Calculated properties

[HSE06-D3(BJ)//r2SCAN+rVV10] dried amorphous SiO2, with strained, exposed Si and 1.4 free OH per nm², reaction GeH4 → GeH3* + H* (with the H going to the surface's O, opening one of the surface's Si-O bonds), 1.45 nm² cell (remark: not checked against measurements; one patch of a glass that a learned potential made; the slab has a lower form): ΔE_rxn (separated reactants → adsorbed products) = -1.27 eV
[rev-vdW-DF2] substitutional B at the Al site 5.5 Å below the Al-terminated γ-TiAl(110) surface, indices of the four-atom cell: B height above the topmost atoms of the clean surface = -5.57 Å, off-centre displacement of the boron atom = 0.02 Å, distance from the boron atom to its nearest titanium neighbor = 2.69 Å, distance from the boron atom to its nearest aluminum neighbor = 2.74 Å, Bader net atomic charge Q(B) = -1.43 e, maximal displacement magnitude among host atoms = 0.16 Å
[DFT-r2SCAN] one extra H2O molecule (intact or dissociated into two OH groups) in amorphous In-Ga-Zn-O (In:Ga:Zn = 3:2:1), at a site beside a void where it rests at charge 0 as two hydroxyls, with O bonded to Ga at 1.88 Å, In at 2.24 Å, and O bonded to Ga at 1.98 Å, In at 2.19 Å, In at 2.37 Å (remark: a learned potential made the glass; not checked against measurements, and a related check on crystals missed; one site in one model): energy difference ΔE (two hydroxyls minus intact molecule) = -0.73 eV
[rev-vdW-DF2] Ti(C6H6)2 adsorbed on Si-terminated C54-TiSi2(111): ΔZPE of adsorption = 0.07 eV, Bader charge on the adsorbate (net) = 0.40 e, change in work function due to adsorption of one adsorbate per 1.82 nm² = -1.05 eV, highest adsorbate normal-mode frequency (harmonic approximation) = 3131 1/cm
[DFT-r2SCAN] InGaZnO4 (amorphous, low density, 4.75 g/cm³), Zn atom (bonded to 4 O; 2.59 Å from the defect) at interstitial H (charge +1; as a hydroxyl; nearest metals Ga at 2.4 Å, Zn at 2.6 Å, Ga at 3.2 Å, In at 3.2 Å and Ga at 3.4 Å) (remark: such values missed their lab check; a learned potential made the glass; includes a lasting rearrangement of the glass): C_Q(⁶⁷Zn) = 15.6 MHz, ηQ = 0.65
[DFT-r2SCAN] amorphous indium gallium zinc oxide with an atomic ratio of In:Ga:Zn = 1:1:2, O atom (bonded to 1 In and 2 Ga; 2.88 Å from the defect) at an O vacancy (charge +2; the missing O was bonded to 2 Ga and 1 Zn; nearest metals Zn at 1.9 Å, Ga at 2.2 Å, Zn at 2.5 Å, Zn at 2.6 Å and Ga at 2.9 Å) (remark: not checked against measurements; a learned potential made the glass; includes a lasting rearrangement of the glass; without the cell's charged background, about 0.2 eV higher per unit of positive charge; with the core hole its sign may differ): O 1s XPS binding energy shift (initial-state approximation) referenced to the mean of all O sites in the defect-free film = 0.08 eV, O 1s BE shift (initial state only, same atom, defective minus pristine) = 0.37 eV
[LAK ΔSCF on r2SCAN geometries] amorphous indium gallium zinc oxide with an atomic ratio of In:Ga:Zn = 1:1:4, Zn atom (neighbours O at 1.91, 1.94 and 1.97 Å; H at 1.67 Å; nearest metal Zn at 2.82 Å; 1.67 Å from the defect) at an O vacancy holding two H (charge +2; as one H on metal and a hydroxyl; the missing O was bonded to 1 In and 3 Zn; nearest metals Zn at 1.9 Å, Zn at 2.0 Å, Zn at 2.4 Å, In at 2.6 Å and Ga at 3.1 Å) (remark: not checked against measurements; a learned potential made the glass; without the cell's charged background, about 0.2 eV higher per unit of positive charge): ΔBE(Zn 2p) relative to the Zn mean in the defect-free film = 0.13 eV
[binary-encounter-Bethe (BEB) theory on Hartree-Fock orbitals with an ωB97M-V threshold] gaseous InMe(NHMe), name: methyl(methylamido)indium (remark: not checked against measurements): maximum of the total ionization cross section σ_ion(E) for electron collisions = 12.7 Å², incident electron energy at maximum ionization cross section = 74 eV
[DD-PBE0] substitutional nitrogen impurity (N_O) in amorphous In-Ga-Zn-O of composition In:Ga:Zn = 5:1:3, mean over sites, Fermi level at the conduction band minimum, against ½N2 and ½O2 (remark: a learned potential made the glass; not checked against measurements, and a related check on crystals missed): E_f (q = +1) = 5.58 eV, E_f (q = -1) = 3.88 eV
[LDA on r2SCAN geometries] BAs in F-43m, slip by 1/2[1-10] on (111), in the shuffle set, under 2% tensile biaxial strain in the plane (remark: not checked against measurements): unstable SFE with both in-plane and out-of-plane relaxation = 2821 mJ/m²
[optB88-vdW//rev-vdW-DF2] the reaction HCOOH* → HCO* + OH* on Mo(110) precovered with 5.3 Br per nm², 1.12 nm² cell (remark: the same calculation in rev-vdW-DF2 missed its lab check on clean surfaces' barriers; the layer rearranges into a higher form than its reference, and a lower one may exist; any barrier to entering the layer is left out): TS energy vs. gas-phase reactant = -0.78 eV
[scalar-relativistic r2SCAN] isolated neutral Rh–Pb atom pair, lowest electronic state found, relative to the separate atoms (remark: not checked against measurements; lacks spin-orbit coupling, which matters here): interaction energy at a separation of 1.8 Å = 6.315 eV, interaction energy at a separation of 2 Å = 0.254 eV, interaction energy at a separation of 2.2 Å = -1.982 eV, interaction energy at a separation of 2.4 Å = -2.565 eV
[HSE06-D3(BJ)//r2SCAN+rVV10] Si(110), with one H on each top Si atom, etch step (*Si)(*SiH)SiF2 + HF(g) → (*Si)SiF3 + *SiH2 (HF breaking the Si-Si chain bond; once the site has reacted with 1 HF), 1.25 nm² cell (remark: not checked against measurements): reactant adsorption energy (negative if bound) = -0.25 eV, product energy relative to the separated reactants = -0.56 eV, reaction energy from separated reactants to product at the most favorable site found = -0.70 eV
[PW6B95-D3(BJ)//ωB97X-D3(BJ)] reactant complex (RC) for AlCl3 + CH3CH(CH3)OH → Al(CH3CH(CH3)O)Cl2 + HCl (protolysis, gas phase), singlet (remark: not checked against measurements): enthalpy change from the free reactants at 298 K = -140.8 kJ mol⁻¹
[harmonic transition-state theory on optB88-vdW//rev-vdW-DF2] the reaction Mo((CH3)3CN)2* → Mo((CH3)3CN)* + (CH3)3CN* on Si-terminated Mo3Si(110) (remark: the same calculation in rev-vdW-DF2 missed its lab check on barriers): lg(k_fwd/s⁻¹) at 200 °C = -0.7, lg(k_fwd/s⁻¹) at 300 °C = 1.6, lg(k_fwd/s⁻¹) at 400 °C = 3.1, log10 of the site-normalized backward rate constant in s⁻¹ at unit coverages, 300 °C = 4.9
[HSE06 on r2SCAN+rVV10 geometries] Hf0.5Zr0.5O2 (Pca2₁) doped with Sn at 6.25% of the cation sublattice, (001) film at -2% biaxial strain, one quasi-random Hf15Zr15Sn2O64 cell (remark: not checked against measurements): calculated band gap Eg (counting any defect levels) = 5.54 eV